Simulation summary

* ordered MgSe0.5Te0.5 (space group R-3m, #166): r²SCAN+rVV10 theoretical maximum gap around the Fermi energy 1.001 eV, theoretical HOMO-LUMO gap 1.001 eV
* SrCa2Ir (space group Cmcm), (001) surface, 9.2 Å film: r²SCAN+SOC (remark: doubtful: it includes the strain energy of another functional's geometry) γ_surf 0.49 J m⁻²
* CaZnSbH(11-20) surface (space group R-3m, #166), film thickness 10.8 Å: HISS+SOC IP 4.59 eV
* La2MoO6 (space group I41/acd), V substituting for Mo, 1 in 4: r²SCAN net spin magnetization integrated over the cell 1 Bohr magnetons, maximum site-projected spin moment 0.095 Bohr magnetons
* ordered Rb2S0.5Se0.5(11-20) surface (space group R-3m, #166), film thickness 11.0 Å: r²SCAN IP 3.37 eV
* TiCoAl2 (space group R-3m, #166): PET-OMat-S (machine-learned potential) enthalpy of formation -0.19 eV atom⁻¹
* YScIrZn, (110)-cut slab, thickness ~10 Å, Lu replacing the outermost Sc atoms: GGA-PBEsol mean nearest-neighbour distance 2.752 Å, out-of-plane distance between the outermost atoms 7.675 Å, substituent–host nearest-neighbor distance in the film 2.817 Å
* Ba2AuO2I (space group R-3m, #166): r²SCAN enthalpy of formation -2.14 eV atom⁻¹
* CaNi4Sn6(001) surface (space group I-42m, #121), film thickness 9.4 Å: SOGGA (remark: doubtful: it includes the strain energy of another functional's geometry) γ_surf 0.79 J m⁻²
* MnFe3Co2(010) surface (space group Cmmm, #65), film thickness 6.0 Å: GGA-PBEsol mean density of states in a window of roughly ±0.2 eV centred on E_F 1.176 states/eV per atom, spin polarization near the Fermi level 6.43 %, maximum site-projected spin moment 2.787 Bohr magnetons
* alpha-magnesium nitride, Cr incorporated on the Mg sublattice, 1-in-24 replacement: MS2 net spin magnetization integrated over the cell 4 Bohr magnetons, maximum site-projected spin moment 3.315 Bohr magnetons
* Sc5Pd4Al(110) surface (space group P4/mmm, #123), film thickness 4.6 Å: HSE theoretical E_g 0.00 eV